Computed values

AgCuI₂ (I4̄2d) / r2SCAN+rVV10 / ρ_calc: 5.81 g/cc / formation energy with respect to competing phases: 26 meV/atom / cohesive energy (E_coh): 2.76 eV/atom
Li₄AgH₃ (R3̄m) / vdW-DF3-opt2 / ρ_calc: 2.87 g/cc / formation energy with respect to competing phases: 29 meV/atom / total DOS at the Fermi energy: 0.09 per eV per atom
NaTaO3 (R3c) / r2SCAN+rVV10 / ρ_calc: 7.14 g/cc / cohesive energy (E_coh): 6.54 eV/atom [observed: NaTaO3 (perovskite type, Pnma): density = 7.119 g/cm³ (X-ray cell volume)]
KMgSb (P4/nmm) / r2SCAN+rVV10 / ρ_calc: 3.27 g/cc / formation energy with respect to competing phases: -128 meV/atom / cohesive energy (E_coh): 2.59 eV/atom
calcite-type LuBO₃ / DFT (r2SCAN) / ρ_calc: 6.89 g/cc / formation energy with respect to competing phases: 13 meV/atom / cohesive energy (E_coh): 7.13 eV/atom [observed: LuBO3 (phase not stated): density = 6.9 g/cm³]
Ba3In2WO9 (P-3m1) / DFT (r2SCAN) / ρ_calc: 7.42 g/cc / formation energy with respect to competing phases: 8 meV/atom / cohesive energy (E_coh): 5.57 eV/atom
Cs2CaSiTe4 (Fddd) / r2SCAN+rVV10 / ρ_calc: 4.05 g/cc / cohesive energy (E_coh): 3.38 eV/atom
AlH3 (R-3c) / DFT (r2SCAN) / ρ_calc: 1.49 g/cc / formation energy with respect to competing phases: -69 meV/atom / cohesive energy (E_coh): 2.72 eV/atom [observed: density = 1.48 g/cm³, cohesive energy = 2.67 eV per atom]
RaPd₂As₂ (P4/mmm) / DFT (r2SCAN) / ρ_calc: 8.38 g/cc / formation energy with respect to competing phases: -27 meV/atom / cohesive energy (E_coh): 3.87 eV/atom / total DOS at the Fermi energy: 0.23 per eV per atom
Ba₃Cd (P4/mmm) / DFT (r2SCAN) / ρ_calc: 4.16 g/cc / cohesive energy (E_coh): 1.97 eV/atom
Sr₃BC₂H (P4/mmm) / hybrid DFT (HSE06) / ρ_calc: 3.83 g/cc / formation energy with respect to competing phases: 259 meV/atom
SrAlSbTe (P3m1) / DFT (r2SCAN) / ρ_calc: 4.49 g/cc / formation energy with respect to competing phases: 217 meV/atom / cohesive energy (E_coh): 3.49 eV/atom
AlSiP3 (Pnma) / DFT (r2SCAN) / ρ_calc: 2.76 g/cc / formation energy with respect to competing phases: 12 meV/atom / cohesive energy (E_coh): 4.06 eV/atom
Ac₄OsBr₄ (C2/c) / DFT (r2SCAN) / ρ_calc: 6.89 g/cc / formation energy with respect to competing phases: 52 meV/atom / cohesive energy (E_coh): 4.49 eV/atom
Na₃LuI₆ (C2) / r2SCAN+rVV10 / ρ_calc: 4.54 g/cc / formation energy with respect to competing phases: 26 meV/atom / cohesive energy (E_coh): 3.14 eV/atom
SrCuTeF (P4/nmm) / DFT (r2SCAN) / ρ_calc: 5.98 g/cc / formation energy with respect to competing phases: 6 meV/atom / cohesive energy (E_coh): 4.33 eV/atom
Sr₃TlN (P6₃/mmc) / r2SCAN+rVV10 / ρ_calc: 5.26 g/cc / cohesive energy (E_coh): 3.23 eV/atom
La₄PaRu₂ (C2/c) / DFT (r2SCAN) / ρ_calc: 8.08 g/cc / cohesive energy (E_coh): 5.32 eV/atom / total DOS at the Fermi energy: 0.859 per eV per atom
Sr2ZnWN4 (P21/m) / DFT (r2SCAN) / ρ_calc: 6.67 g/cc / cohesive energy (E_coh): 5.00 eV/atom
CsLa₂CuSe₄ (Cmcm) / DFT (r2SCAN) / ρ_calc: 5.38 g/cc / formation energy with respect to competing phases: -20 meV/atom / cohesive energy (E_coh): 4.66 eV/atom
Li₂ZrSi₂ (I4/mmm) / DFT (PBE) / ρ_calc: 3.39 g/cc / formation energy with respect to competing phases: 125 meV/atom / cohesive energy (E_coh): 4.12 eV/atom / total DOS at the Fermi energy: 0.42 per eV per atom
ZrNBr (Pmmn) / r2SCAN+rVV10 / ρ_calc: 4.77 g/cc / formation energy with respect to competing phases: 43 meV/atom / cohesive energy (E_coh): 5.99 eV/atom
Rb₂NaAs (P6₃/mmc) / r2SCAN+rVV10 / ρ_calc: 3.19 g/cc / formation energy with respect to competing phases: -16 meV/atom / cohesive energy (E_coh): 1.94 eV/atom
YThS4Br (Pmm2) / rev-vdW-DF2 / ρ_calc: 4.42 g/cc / formation energy with respect to competing phases: 62 meV/atom